Calculations on the band of the rock of NH2 bonded to Hf and Si (one mode per cell) at the reacting site after the step N-H* + Hf(NEtMe)4 → N-Hf(NEtMe)3* + HNEtMe on α-cristobalite SiO2(101) with 4.9 NH2 per nm² (1.6 nm² cell) with rev-vdW-DF2 (remark: not checked against measurements; one of several forms of this termination; the product may have lower forms; less sure, as it couples to atoms that were held) yield an infrared intensity (per cell, field normal to the surface) of 1.5 km/mol.
Calculations on the 8-formula-unit perovskite BaZrO3 cell containing 2 Gd in place of Ba and 1 vacant Ba site (lowest-energy config. found, stress = 0, s.g. Pmm2) with DD-PBE0 on r2SCAN+rVV10 geometries (remark: not checked against measurements; 4f levels left out) yield a calculated band gap of 5.43 eV.
With LAK on r2SCAN geometries, we obtain for an O vacancy holding one H (charge 0; as H on metal; the missing O was bonded to 2 Ga and 1 Zn; nearest metals Ga at 1.7 Å, Zn at 2.0 Å, Ga at 2.9 Å, Zn at 3.0 Å and Zn at 3.3 Å) in amorphous oxide of Ga and Zn in the atomic ratio 1:5 (remark: not checked against measurements; a learned potential made the glass; it may ionize in a larger cell; this form is never the stable one in HSE06) a standard deviation of the whole ESR pattern from In, Ga and H hyperfine splittings of 1.5 mT, a standard deviation of the whole ESR pattern from In, Ga and H hyperfine splittings (without the nucleus that adds most) of 1.2 mT and a participation ratio of the spin (as a share of a cell of about 150 atoms) of 0.040.
Calculations on the complex formed by nitrogen replacing oxygen and a copper interstitial in sapphire (Al2O3) (charge 0, atom: Cu with 1 N at 1.92 Å, 5 O at 2.04 to 2.18 Å and 2 Al at 2.16 to 2.20 Å, part of the defect) with HSE06 ΔSCF on r2SCAN geometries (remark: such values missed their lab check, which had only other elements) yield a core-level Cu 2p binding-energy shift (relative to Cu on Al's site at charge -2) of 2.20 eV.
With HISS, we obtain for the complex formed by tungsten replacing hafnium and a missing oxygen atom in m-HfO2 (4-coordinate O site, mean O–Hf bond length 2.20 Å, spin-only moments 2 μB (charge +2) and 1 μB (charge +1), charge +2 in a higher-lying local minimum) (remark: such barriers missed their lab check, and real ones can be far lower) a classical capture barrier from the configuration-coordinate curves (electron capture at charge +2) of 0.64 eV and a Marcus capture barrier (electron capture at charge +2) of 0.56 eV.
Calculations on Ca on Zr's site next to Ge on Zr's site in monoclinic ZrO2 (P21/c) (in its lowest form at each charge) with r²SCAN (remark: the pair may not be bound; not checked against measurements) yield a lowest principal value of the elastic dipole (positive if it expands the crystal) (charge -4, Fermi level at the valence band top) of 15.2 eV, a middle principal value of the elastic dipole (positive if it expands the crystal) (charge -4, Fermi level at the valence band top) of 19.3 eV and a highest principal value of the elastic dipole (positive if it expands the crystal) (charge -4, Fermi level at the valence band top) of 35.8 eV.
Calculations on the etch step F(g) → F (on its neighbour Si), with the surface's Si-Si parted (the first reaction of F• near the Si-Si back bond of (*Ge)(*Si)SiF2; once the site has reacted with 1 F2; Ge in place of one of the site's Si neighbours) on Si(100)-(2×1), with one F on each dimer atom (1.18 nm² cell) with RPBE//r2SCAN+rVV10 (remark: not checked against measurements) yield a reaction energy (from the separated reactants to the product) of -2.81 eV.
Calculations on interstitially incorporated Ag in amorphous Ta2N (starting positions at the largest voids, after relaxation, mean over sites) with PBEsol on r2SCAN geometries (remark: the same calculation in r2SCAN missed its lab check; a learned potential made the glass; other atoms move most in some hops; an estimate, as the glass settled further at some sites; single hops understate the barrier to diffusion) yield a solution energy at the easiest hop's saddle (against bulk Ag) of 3.28 eV.
Calculations on the reaction RuOF4* → RuOF3* + F* on Ru(0001) precovered with 23.6 B per nm² (1.02 nm² cell) with optB88-vdW//rev-vdW-DF2 (remark: the same calculation in rev-vdW-DF2 missed its lab check on clean surfaces' barriers; it may split as it lands; the layer has a lower arrangement that the search missed; the search may have missed a lower arrangement of the layer) yield an activation barrier from the adsorbed reactant of 0.21 eV.
Calculations on iron replacing gallium in Ga3AlP4 (P-43m) (ordered alloy) with r²SCAN yield a Bader charge of the Fe atom (defect charge 0) of 0.94 e, a Bader charge of the Fe atom (defect charge -1) of 0.80 e and a Bader charge of the Fe atom (defect charge -2) of 0.55 e.
With HSE06, we obtain for the complex formed by a silicon substitutional and a hydrogen interstitial in diamond-cubic Ge (Fd-3m) (at the measured lattice, charge 0, spin 1/2, about C3v symmetry, nucleus: Ge with 4 Ge at 2.43 to 2.45 Å, 6.65 Å from the atom with the most spin, mean of 3 alike) (remark: this charge is never the stable one; probably depends on the cell's size; the isotropic part lacks core polarization) an isotropic ⁷³Ge hyperfine coupling a of -11.6 MHz and an axial ⁷³Ge hyperfine coupling b (A∥ = a + 2b) of 0.25 MHz.
Calculations on the reaction GaCl3* + NMe3(g) → GaCl3(NMe3)* at a top Ga atom (originally bonded to 3 O) on bare β-Ga2O3(010) (1.37 nm² cell) with ωB97M-V//r2SCAN+rVV10 (remark: not checked against measurements; a state may be metastable; the surface is metastable, as it has a lower form) yield a reaction energy of the ligand's uptake of -0.94 eV.
Calculations on the reactant adduct in the vapor-phase ligand-exchange step SiHCl2CH3 + Al(CH3)3 → SiCl2(CH3)2 + AlH(CH3)2 (spin singlet) with ωB97M-V//ωB97X-D3(BJ) (remark: not checked against measurements) yield an enthalpy at 298 K relative to the separated reactants of -27.3 kJ/mol.
Calculations on an O atom (bonded to 3 In and 1 Ga; 2.92 Å from the defect) at an O vacancy with one H 3.1 Å away (charge -1; as H on metal; the missing O was bonded to 4 In; the metals nearest to the vacant site are In at 1.7 Å, In at 1.9 Å, In at 2.2 Å, In at 3.1 Å and In at 3.7 Å) in In-Ga-Zn oxide (amorphous, 10:1:1 metal atomic ratio) with HSE06 on r2SCAN geometries (remark: such values missed their lab check; a learned potential made the glass; it may ionize in a larger cell; metals trap two of the electrons, and in HSE06 such forms are almost never as stable as charge +1) yield a quadrupole coupling C_Q of ¹⁷O of 2.89 MHz.
With transition-state theory on r2SCAN+rVV10, we obtain for a single Al adatom at an A step (with a square microfacet) of Zn(0001) (remark: this method missed its lab check on barriers; the search for paths was incomplete; the adatom is metastable, as it's lower once it enters or rearranges the surface; a saddle lies slightly off the traced path; only a scale, as the barrier is under 3 kT) a rate per path of hopping on the terrace (25 °C) of 8.8e+11 s⁻¹, a rate per path of hopping on the terrace (100 °C) of 1.1e+12 s⁻¹, a rate per path of hopping on the terrace (250 °C) of 1.4e+12 s⁻¹ and a rate per path of hopping on the terrace (400 °C) of 1.6e+12 s⁻¹.
With RPBE, we obtain for a Si dangling bond (backed by two Si and one O) near the interface of Al2O3 on Si(001) (0.6 Å into the Si from interface 2, the lower (001) face of Si against Al2O3, total charge 0, reaction: Si-H → bare Si + H on a nearby anion) (remark: one path at one site in one model; the same calculation in HSE06 missed its lab check) a forward barrier of 1.85 eV, a reverse barrier of 0.31 eV and a reaction energy (final less initial state) of 1.54 eV.
With HSE06-D3(BJ)//r2SCAN+rVV10, we obtain for the reaction Ti* + 4 F* + 3 HI(g) → Ti vacancy + TiFI3(g) + 3 HF(g) at a top Ti atom (originally bonded to 4 O and 2 F) on fluorinated anatase TiO2(101), with 10.3 F per nm² (surface unit cell of 1.16 nm²) (remark: r2SCAN+rVV10 missed its lab check on which materials etch) an overall reaction energy per atom removed of 4.28 eV.
With r2SCAN+rVV10//rev-vdW-DF2, we obtain for the reaction AlH(CH3)2* → Al(CH3)2* + H* on Al/Ir-terminated IrAl(110) precovered with 7.8 Cl per nm² (1.02 nm² cell) (remark: the same calculation in rev-vdW-DF2 missed its lab check on clean surfaces' barriers; the saddle has no imaginary mode on a rigid slab; the layer rearranges into a higher form than its reference, and a lower one may exist; the saddle is mainly another motion than the bond's breaking; the top lies below the separated reactants or products) a reverse activation barrier from the separately adsorbed products of 0.63 eV.
Calculations on the transition state of the gas-phase silylation MoOCl3 + SiH2Cl2 → MoO(SiHCl2)Cl2 + HCl (doublet path) with ωB97X-D3(BJ) yield a Mo-Cl distance (breaking bond) of 2.47 Å, a Mo-Cl Mayer bond order (breaking bond) of 0.65, a H-Si distance (breaking bond) of 1.97 Å, a H-Si Mayer bond order (breaking bond) of 0.15, a Mo-Si distance (forming bond) of 2.65 Å and a Mo-Si Mayer bond order (forming bond) of 0.72.
With r²SCAN, we obtain for a bromine interstitial in Ti2N (P42/mnm) (p(HBr) = p(H2) = 1 bar, assuming no compound formation) (remark: not checked against measurements) a log10 of the solubility in Br atoms per host atom (100 °C) of -65.3, a log10 of the solubility in Br atoms per host atom (400 °C) of -38.5 and a log10 of the solubility in Br atoms per host atom (800 °C) of -26.0.
With r2SCAN+rVV10//rev-vdW-DF2, we obtain for the reaction Ni(Cp)* + H* → Ni* + CpH* on Al-terminated Ni2Al3(10-11) (remark: this method puts whole depositions too far uphill) a reaction energy (each species adsorbed separately) of 1.20 eV.
With HSE06, we obtain for erbium replacing beryllium in α-BeO a distance from the Er atom to its nearest neighbour, O (charge -2) of 2.09 Å, a displacement of the Er atom from the lattice site (charge -2) of 0.45 Å, a distance from the Er atom to its nearest neighbour, O (charge -3) of 2.09 Å, a displacement of the Er atom from the lattice site (charge -3) of 0.43 Å, a distance from the Er atom to its nearest neighbour, O (charge -5) of 2.09 Å and a displacement of the Er atom from the lattice site (charge -5) of 0.34 Å.
Calculations on an ordered monolayer of the thiol C2H6S (R-SH → RS* + ½ H2, R = ethyl) on bare Pt(111) (4.28 molecules per nm², 2 per cell) with optB88-vdW on rev-vdW-DF2 geometries (remark: not checked against measurements; noisy by about 0.05 eV) yield a work function of the uncoated surface of 5.99 eV.
Calculations on an O atom (bonded to 2 In and 2 Zn; 3.95 Å from the defect) at interstitial H (charge -1; as H on metal; nearest metals Zn at 1.6 Å, In at 1.9 Å, Zn at 2.4 Å, Zn at 2.5 Å and Ga at 2.9 Å) in In-Ga-Zn oxide (amorphous, 2:1:3 metal atomic ratio) with r²SCAN (remark: such values missed their lab check; a learned potential made the glass; usually not the lowest form at this charge) yield a quadrupole coupling C_Q of ¹⁷O of -0.60 MHz and a field-gradient asymmetry η of 0.83.